- Sr2Cu3S4O [Imm2]: r2SCAN average bond length from S to its 2 closest atoms 2.291 Å
- Ba2Ag4Sn2SeS5Te2 [P1]: PBEsol average bond length from S to its 2 closest atoms 2.450 Å